Calculated properties

compound  symmetry  theory  average DOS within approximately ±0.2 eV of the Fermi level [states/eV per atom]
Mo2Ru3IrCo2  Pmm2  r²SCAN  0.722